| formula | space group | case | functional | remark | result |
|---|---|---|---|---|---|
| wurtzite GaP | P63mc, hexagonal | +1.5% equibiaxial strain in (11-20) | rMS-RPBEl | - | energy relative to the unstrained cell 6.180 meV/atom; mean in-plane stress, positive in tension 2.989 GPa |
| HgRbTlTe | F-43m, cubic | - | PBEsol | - | lowest optical phonon at the zone centre (negative if imaginary) 35.38 cm⁻¹; onset of strong absorption (10 per μm) 1.442 eV; reflectance at 589 nm 47.76 %; refractive index at 589 nm 4.317; extinction coefficient at 589 nm 2.187; refractive index at 193 nm 0.694 |
| Al3Ti2Hf2 | P6/mmm, hexagonal | - | PBEsol | - | bulk modulus 118 GPa |
| OsNaRbO4 | I-4, tetragonal | - | PBEsol | - | formation energy -1.35 eV/atom |
| YRhGe3 | I4mm | - | PET-MAD-S 1.6 (machine-learned potential) | - | volume 18.8 Å³/atom |
| AlMoMnW | F-43m, cubic | fixed WMnFeAl cell | SCAN | - | density of states within about 0.2 eV of the Fermi level 0.522 states/eV per atom; mean Fermi velocity 3.853 10⁵ m/s; spin polarisation near the Fermi level -67.61 %; largest spin moment on one atom 1.662 μB |
| ScGdO2 | R-3m, rhombohedral | fixed LuScO2 cell | LDA+U | - | calculated band gap 0.00 eV |
| Zn4HgCdS6 | P3m1, trigonal | - | PBEsol | - | hole mass (harmonic mean over directions) 0.456 m_e; shear modulus (Hill average) 25.70 GPa; Young's modulus (Hill average) 68.70 GPa; elastic constant C11 101.7 GPa; elastic constant C12 52.48 GPa |
| HfIn2MgO6 | R3, rhombohedral | - | r2SCAN | - | electron effective mass 0.34 m_e |
| InBNAs | R3m | - | PBEsol | - | calculated band gap 0.00 eV |
| HfTiCu | I4mm | +3% uniaxial strain along [100] | PET-OMat-S (machine-learned potential) | - | energy relative to the unstrained cell 5.449 meV/atom; uniaxial stress, positive in tension 3.365 GPa |
| Hf2Zr3MoN6 | P-62m | - | r2SCAN | - | calculated band gap 0.00 eV |
| CdZn2HgSSe3 | Cm, monoclinic | - | PBEsol | - | bulk modulus 60 GPa |
| Pd8CuCo | Cmmm, orthorhombic | pressurized to 6 GPa | GAM | - | density of states within about 0.2 eV of the Fermi level 1.479 states/eV per atom; spin polarisation near the Fermi level -65.01 %; largest spin moment on one atom 2.262 μB |
| AlCoIrSc | F-43m, cubic | - | HSE06 | - | bulk modulus 187 GPa |
| Tl2Li2STe3 | C2, monoclinic | - | evGW@r2SCAN | - | calculated band gap 1.66 eV |
| LiNa4I5 | Immm, orthorhombic | - | r2SCAN | - | electron effective mass 0.29 m_e |
| RuNbZr | I4mm, tetragonal | - | PBEsol | - | bulk modulus 190 GPa |
| LaAcNa2Se4 | P2/m, monoclinic | - | PBEsol | doubtful | electron effective mass 0.55 m_e |
| CdCu2ZnO4 | P-42m | - | HSE06 | - | transverse speed of sound in a polycrystal 2.626 km/s; elastic Debye temperature 385.2 K |
| Cd2Mg2SeS3 | C2 | - | HSE06 | without LO-TO splitting | highest zone-center phonon 343 cm-1 |
| BaS2O6 | R3, rhombohedral | - | rVV10 | - | volume 19.6 Å³/atom |
| B4N3As | P3m1 | +1.2% biaxial strain in the (0001) plane | SCAN | - | density of states within about 0.2 eV of the Fermi level 0.124 states/eV per atom |
| BiLi2Rb2Cs2Sb | Pm, monoclinic | - | r2SCAN | - | volume 42.4 Å³/atom |
| PtZrHfS6 | P3m1, trigonal | +1.5% equibiaxial strain in (0001) | HSE06+D3(BJ) | - | volume 20.4 Å³/atom |
| In2CdGeSb3As | Cm, monoclinic | - | r2SCAN | - | bulk modulus 48 GPa |
| Cu3PSe4 | P-43m, cubic | - | LDA | - | bulk modulus 81 GPa |
| GaPOTeSe2 | P1, triclinic | - | DD-RSH-CAM | - | calculated band gap 2.61 eV |
| BiCu3Mg2 | R-3m, rhombohedral | - | MACE-MPA-0 (machine-learned potential) | - | bulk modulus 55 GPa |
| AuMoHf2 | P4/mmm, tetragonal | - | TPSS | - | formation energy -0.38 eV/atom |
| Sn2CaSb | P4/mmm, tetragonal | -3% equibiaxial strain in (001) | LDA | - | lowest optical phonon at the zone centre (negative if imaginary) 57.36 cm⁻¹ |
| CoLaSi2 | Cmcm, orthorhombic | - | PET-OMat-S (machine-learned potential) | - | volume 17.9 Å³/atom |